{"compound": "wurtzite GaN", "space_group": "P63mc", "system": "Ca on Ga's site next to S on N's site, charge +1, spin 1/2, about Cs symmetry, nucleus: S with 3 Ga at 2.23 to 2.24 Å and 1 Ca at 2.53 Å, part of the defect, 3.55 Å from the atom with the most spin", "method": "PBEsol on HSE06 geometries", "remark": "the isotropic part lacks core polarization", "isotropic ³³S hyperfine constant [MHz]": -0.25, "³³S axial hyperfine coupling constant b (where A∥ = a + 2b) [MHz]": 1.06}
{"compound": "amorphous InGaZnO_x (In/Ga/Zn molar ratio 1/1/2)", "system": "O atom (neighbours Ga at 1.89 Å (which has 4 O), Zn at 2.00 Å (4 O), In at 2.10 Å (5 O), Ga at 2.20 Å (3 O); 3.98 Å from the defect) at an O vacancy holding one H (charge 0; as H on metal; the missing O was bonded to 1 In, 1 Ga and 1 Zn; nearest metals In at 2.0 Å, Zn at 2.2 Å, Ga at 2.4 Å, Zn at 3.1 Å and Zn at 3.2 Å)", "method": "LAK on r²SCAN geometries", "remark": "not checked against measurements; a learned potential made the glass; it may ionize in a larger cell; this form is never the stable one in HSE06", "¹⁷O Fermi contact term [MHz]": -62.6, "principal value of A(¹⁷O) with the smallest magnitude [MHz]": -55.4, "¹⁷O HFC tensor principal value of intermediate magnitude [MHz]": -55.5, "largest-magnitude principal value of the ¹⁷O hyperfine tensor [MHz]": -76.7}
{"compound": "bcc Fe", "system": "Ga_{Fe} center", "method": "DFT-PBEsol", "m_loc (solute) [Bohr magnetons]": 0.0, "difference in total spin moment between the defective and perfect supercells, M(defect) − M(perfect) [Bohr magnetons]": -3.2}
{"compound": "ordered Hf0.5Zr0.5O2", "space_group": "Pc", "system": "Rh_{Hf} center, polar orthorhombic phase, Hf and Zr in alternate (001) planes, charge -2, spin 1/2, about C1 symmetry, nucleus: Zr with 7 O at 1.96 to 2.29 Å, 3.49 Å from the atom with the most spin", "method": "DFT-HSE06", "integrated spin magnetization in the atom's Voronoi volume [electrons]": 0.003, "d-projected spin magnetization within the atom's PAW sphere [electrons]": 0.003}
{"compound": "AlN", "system": "N_{i}–B_{Al} pair, charge +2, spin 1/2, about Cs symmetry, nucleus: N with 2 N at 1.40 to 1.41 Å and 1 B at 1.45 Å, part of the defect and with the most spin", "method": "PBEsol on HSE06 geometries", "isotropic hyperfine parameter A_iso of ¹⁴N [MHz]": 21.1, "¹⁴N anisotropic hyperfine constant b (A∥ = a + 2b) [MHz]": 29.9, "¹⁴N NQCC [MHz]": 4.23, "integrated spin magnetization in the atom's Voronoi volume [electrons]": 0.479}
{"compound": "gaseous Mo(C4H6)(CO)", "system": "name: (butadiene)(carbonyl)molybdenum", "method": "binary-encounter-Bethe (BEB) theory on G0W0 levels//ωB97X-D3(BJ)", "remark": "not checked against measurements", "ionization rate constant K_iz for Maxwellian electrons at T_e = 2 eV [m³/s]": 1.9e-15, "ionization rate constant K_iz for Maxwellian electrons at T_e = 3 eV [m³/s]": 9.8e-15, "ionization rate constant K_iz for Maxwellian electrons at T_e = 5 eV [m³/s]": 4.4e-14, "ionization rate constant K_iz for Maxwellian electrons at T_e = 10 eV [m³/s]": 1.8e-13}
{"compound": "cubic BN", "space_group": "F-43m", "system": "V_{N}–Be_{B} pair, charge +1, spin 1/2, about C3v symmetry, nucleus: B with 3 N at 1.49 Å, with the most spin, mean of 3 alike", "method": "r²SCAN on HSE06 geometries", "remark": "in a test radical the isotropic part was over 25% off the all-electron value", "a_iso(¹¹B) [MHz]": 26.1, "¹¹B anisotropic hyperfine constant b (A∥ = a + 2b) [MHz]": 11.4}
{"compound": "Al2O3 film on (0001)-oriented 4H-SiC", "system": "O atom (bonded to 3 Al at 1.74 to 1.92 Å; 2.2 Å from the defect's centre; 5.0 Å into the amorphous Al2O3 from the interface at the Si face (0001) of 4H-SiC) at an O vacancy (charge +2; 5.3 Å into the amorphous Al2O3 from the interface at the C face (000-1) of 4H-SiC) in a stack", "method": "HSE06 ΔSCF", "remark": "atoms' shifts narrowly missed their lab check; one small model of the interface; includes a wider rearrangement of the stack; not converged with the cell's size", "ΔBE (O 1s, same atom, with defect minus without) [eV]": 0.86}
{"compound": "gaseous SO2Br2", "system": "name: dibromodioxosulfur", "method": "G0W0@ωB97X-D3(BJ)//ωB97X-D3(BJ)", "binding energy of occupied level 1, counted from the highest, with levels of like energy grouped [eV]": 11.5, "binding energy of occupied level 2, counted from the highest, with levels of like energy grouped [eV]": 11.6, "binding energy of occupied level 3, counted from the highest, with levels of like energy grouped [eV]": 11.8, "binding energy of occupied level 4, counted from the highest, with levels of like energy grouped [eV]": 12.3, "binding energy of occupied level 5, counted from the highest, with levels of like energy grouped [eV]": 12.7, "binding energy of occupied level 6, counted from the highest, with levels of like energy grouped [eV]": 13.7}
{"compound": "baddeleyite-type HfO2", "system": "Nb_{Hf}–C_{O} pair, charge -2, spin 1/2, on the O site with 4 Hf at a mean 2.20 Å, about C1 symmetry, nucleus: Nb with 1 C at 1.99 Å and 6 O at 2.10 to 2.36 Å, part of the defect and with the most spin", "method": "r²SCAN on HSE06 geometries", "integrated spin magnetization in the atom's Voronoi volume [electrons]": 0.711}
{"compound": "amorphous InGaZnO_x (In/Ga/Zn molar ratio 2/3/1)", "system": "O vacancy with one H 3.4 Å away (charge 0; as H on metal; the missing O was bonded to 2 In and 2 Ga; the metals nearest to the vacant site are In at 2.2 Å, In at 2.3 Å, Zn at 2.4 Å, In at 2.7 Å and Ga at 3.2 Å)", "method": "HSE06 on r²SCAN geometries", "remark": "not checked against measurements; a learned potential made the glass; this form is never the stable one in HSE06", "second-moment width √M_2 of the full In, Ga and H ESR hyperfine envelope [mT]": 319.3, "second-moment width √M_2 of the full In, Ga and H ESR hyperfine envelope omitting the nucleus with the largest share of M_2 [mT]": 157.5, "spin-density participation ratio normalised to a cell of about 170 atoms": 0.053}
{"compound": "beta-Ga2O3", "system": "Hf_{Ga}–Ca_{Ga} pair, charge +1, spin 1/2, on the Ga site with 6 O at a mean 2.00 Å and the Ga site with 6 O at a mean 2.00 Å, about C1 symmetry, nucleus: Ga with 4 O at 1.80 to 1.91 Å, 1.91 Å from the atom with the most spin", "method": "PBEsol on HSE06 geometries", "remark": "the isotropic part lacks core polarization", "isotropic hyperfine parameter a(⁶⁹Ga) [MHz]": -55.1, "Ga-69 dipolar hyperfine constant A_dip (A∥ = A_iso + 2A_dip) [MHz]": 1.50}